DFT results

| compound | symmetry | system | method | remark | [ρ(B) − ρ(0)]/ρ(0) (orbital, B ⊥ J, mean of three axes, Bλ = 100 T nm) [%] | [ρ(B) − ρ(0)]/ρ(0) (orbital, B ⊥ J, mean of three axes, Bλ = 1000 T nm) [%] | ordinary (orbital) longitudinal magnetoresistance averaged over three axes at a field–mean-free-path product of 100 T nm [%] | ordinary (orbital) longitudinal magnetoresistance averaged over three axes at a field–mean-free-path product of 1000 T nm [%] |
|---|---|---|---|---|---|---|---|---|
| RhZn intermetallic | Pm-3m | r2SCAN structure | r2SCAN with spin–orbit coupling + Boltzmann transport with a constant mean free path | not checked against measurements | 0.17 | 8.8 | 0.046 | 1.6 |
| LaRhIn2 intermetallic | Cmcm | r2SCAN structure, axes a < c < b | PBEsol + Boltzmann transport with a constant mean free path | not checked against measurements | 1.9 | 44 | 0.80 | 19 |
| CaPtSi (calcium platinum silicide) | Pnma | r2SCAN structure, axes b < a < c | HSE06 + Boltzmann transport with a constant mean free path | not checked against measurements | 1.7 | 37 | 0.76 | 17 |
| C14 MoBe2 | - | r2SCAN structure | r2SCAN + Boltzmann transport with a constant mean free path | not checked against measurements | 2.9 | 65 | 1.2 | 21 |
| MgPt5P (magnesium platinum phosphide) | P4/mmm | r2SCAN structure | LAK + Boltzmann transport with a constant mean free path | not checked against measurements | 1.4 | 30 | 0.40 | 12 |
| Li2RhGa intermetallic | F-43m | r2SCAN structure | r2SCAN + Boltzmann transport with a constant mean free path | not checked against measurements | 0.59 | 20 | 0.22 | 5.4 |
| SrSn4 intermetallic | Cmcm | r2SCAN structure, axes a < c < b | LAK + Boltzmann transport with a constant mean free path | not checked against measurements | 6.2 | 130 | 3.0 | 46 |
| Pt3Ge (platinum germanide) | I4/mcm | r2SCAN structure | LAK + Boltzmann transport with a constant mean free path | not checked against measurements; the lattice has imaginary phonons at 295 K in one or more functionals | 4.3 | 140 | 1.0 | 12 |
| WAl4 intermetallic | Cm | r2SCAN structure, axes c < a < b | HSE06 + Boltzmann transport with a constant mean free path | not checked against measurements | 0.98 | 35 | 0.26 | 9.6 |
| Ti3Ni4 | R-3 | r2SCAN structure | PBEsol + Boltzmann transport with a constant mean free path | not checked against measurements | 2.8 | 60 | 1.6 | 29 |
| SrPtIn2 intermetallic | Cmcm | r2SCAN structure, axes a < c < b | r2SCAN + Boltzmann transport with a constant mean free path | not checked against measurements | 1.7 | 45 | 0.55 | 14 |
| LaAl2Ge2 (lanthanum aluminum germanide) | P-3m1 | r2SCAN structure | r2SCAN with spin–orbit coupling + Boltzmann transport with a constant mean free path | not checked against measurements | 0.82 | 36 | 0.58 | 29 |